Computed values

Within hybrid DFT (HSE06), a P substitutional on O (site 1 of 4) in vesignieite (BaH2Cu3V2O10) [C2/m] (1 in 20) (remark: not the ground state; doubtful) is found to have a theoretical largest Eg near the Fermi energy of 1.250 eV. Within DFT (PBEsol), Cu2HgSiSeTe3 [Cm] is found to have an average DOS within approximately ±0.2 eV of the Fermi level of 0.033 states/eV per atom. Within DFT (r2SCAN), Sb substituting for Se (next to 1 Si and 1 Sn) in SnGe2SiSe8 [P2] (1 in 16) is found to have a net μ_spin per cell of 1 μB and a maximum local spin moment of 0.342 μB. Ta5Si [Cmmm] was studied in OFR2, where its average DOS within approximately ±0.4 eV of the Fermi level equals 0.794 states/eV per atom. TlSbO4 [Cmmm] was studied in WC (remark: doubtful: it includes the strain energy of another functional's geometry), where its formation energy per atom equals -1.1 eV atom⁻¹. Within PET-OMat-S (machine-learned potential), a Hf substitutional on Bi in BiRhF6 [R-3] (1 in 4) is found to have a substitutional energy of -5.7 eV. S substituting for Se (5-fold site) in La4MnOSe6 [P63mc] (1 in 12) was studied in DFT (PBEsol), where its substitutional energy equals -0.3 eV. The (100) surface of Zr2AgAl2 [P4/mbm] (13.2 Å film) was studied in r²SCAN+SOC (remark: doubtful: it includes the strain energy of another functional's geometry), where its E_surf equals 1.9 J/m^2. The (110) surface of Pt5Ge [C2/m] (13.4 Å film) was studied in DFT (r2SCAN), where its ⟨dNN⟩ equals 2.529 angstrom, its geometric slab thickness excluding atomic radii equals 11.60 angstrom and its shortest interatomic distance equals 2.478 angstrom. Within hybrid DFT (HSE06), a H substitutional on O (site 1 of 4) in La3ScO6 [Cmc2_1] (1 in 24) (remark: doubtful: the cells may differ in a second way, such as a distortion that only some of them made, so their differences needn't come from the stated change) is found to have a lattice parameter along the a axis of 9.538 angstrom, a b of 11.57 angstrom, a c-axis lattice parameter of 5.786 angstrom, a mean shortest interatomic distance from the doping site of 2.113 angstrom and a volumetric strain based on volume per atom of -1.447 %. A neutral Ni-on-Co antisite in CoPtNi3Al3 [P4mm] (32-atom cell, from the pure elements) was studied in r²SCAN+rVV10, where its defect formation enthalpy ΔHf equals -0.2 eV. Within vdW-DF3-opt2, a Ge substitutional on Ga (site 1 of 3) in Ca2Pt3InGa4 [C222] (1 in 12) is found to have an average DOS within approximately ±0.4 eV of the Fermi level of 0.455 states/eV per atom. A Cl substitutional on O (next to 6 Cd) in Cd4HgO5 [C2/m] (1 in 15) was studied in DFT (PBEsol), where its substitutional energy equals 0.9 eV. P substituting for O in RuO3 [P6322] (1 in 18) was studied in DFT (PBEsol), where its substitutional energy equals -2.1 eV. Zr substituting for Ti in Ti3Ir2Sn3 [P-62m] (1 in 9) was studied in DFT (r2SCAN), where its lattice parameter along the a axis equals 7.447 angstrom, its c-axis lattice parameter equals 3.011 angstrom, its mean dopant-site bond length (CN = 12) equals 2.954 angstrom and its volumetric strain based on volume per atom equals 1.589 %. Within r²SCAN+D3(BJ), an Al substitutional on Ti in ZrTiSe4 [P2/m] (1 in 4) is found to have an average DOS within approximately ±0.4 eV of the Fermi level of 0.209 states/eV per atom. Within r²SCAN+D3(BJ)+SOC, an Au substitutional on Ag in Ba4Rh2Ag [I-42d] (1 in 4) (remark: doubtful: it includes the strain energy of another functional's geometry) is found to have a substitutional energy of -1.1 eV. Within DFT (PBEsol), Ce3UB3C5 [Pmm2] is found to have a mean atomic volume of 12 Å³ per atom. Within PET-MAD-S 1.6 (machine-learned potential), a Si substitutional on As (site 2 of 2) in Ga7PAs2Sb4 [Cm] (1 in 6) is found to have a substitutional energy of 1.1 eV. HfZr3Sb2P2 [P3m1] was studied in MS-PBEl, where its average DOS within approximately ±0.4 eV of the Fermi level equals 0.285 states/eV per atom. Within hybrid DFT (HSE06), a (110) film of TiNbO4 (about 7 Å thick ({100} on the underlying tetragonal axes)) is found to have a theoretical energy band gap of 0.0 eV. A neutral vacant P site (next to 4 Hf and 5 Ti) in HfTi3P2 [I4mm] (30-atom cell) was studied in DFT (PBEsol), where its average DOS within approximately ±0.4 eV of the Fermi level equals 0.690 states/eV per atom. Within evGW0@PBEsol, a neutral Ge interstitial in PbGe2Br6 [R-3m] (36-atom cell) (remark: doubtful) is found to have a theoretical largest Eg near the Fermi energy of 1.572 eV. Within hybrid DFT (HSE06), an Au substitutional on Zn in CdZnSi2As4 [I-4] (1 in 8) (remark: doubtful) is found to have a net μ_spin per cell of 1 μB.